- reaction dmpd* + O* → CH3C(CH)CHC(CH2)CH3* + OH* on Ru(10-15), dmpd: 2,4-dimethylpentadienyl: rev-vdW-DF2 C-H bond length in the transition state (breaking bond) 1.55 angstrom, d(H–O) at the transition state for the incipient bond 1.25 angstrom, absolute value of the transition-state imaginary frequency, frozen slab 1646 1/cm, Bader charge on the adsorbate in the transition state (net) -1.09 e, zero-point energy contribution to the forward activation barrier -0.14 eV
- cyclo[C(C)CHCHCHCH]* → cyclo[C(C)CCHCHCH]* + H* on Ir(111): rev-vdW-DF2 C-H bond length in the transition state (breaking bond) 1.47 angstrom, absolute value of the transition-state imaginary frequency, frozen slab 791 1/cm, Bader charge on the adsorbate in the transition state (net) -0.48 e, zero-point energy contribution to the forward activation barrier -0.16 eV
- conversion of adsorbed CH2CH(CH)O and adsorbed oxygen into adsorbed CH2CH(C)O and adsorbed OH on Rh(211): rev-vdW-DF2 C-H bond length in the transition state (breaking bond) 1.36 angstrom, d(H–O) at the transition state for the incipient bond 1.27 angstrom, absolute value of the transition-state imaginary frequency, frozen slab 1539 1/cm, Bader charge on the adsorbate in the transition state (net) -1.30 e, zero-point energy contribution to the forward activation barrier -0.14 eV
- the reaction CH3CHC(C)O* + O* → CH2CHC(C)O* + OH* on Mo(321): rev-vdW-DF2 C-H bond length in the transition state (breaking bond) 1.38 angstrom, d(H–O) at the transition state for the incipient bond 1.25 angstrom, absolute value of the transition-state imaginary frequency, frozen slab 1386 1/cm, Bader charge on the adsorbate in the transition state (net) -2.26 e, zero-point energy contribution to the forward activation barrier -0.10 eV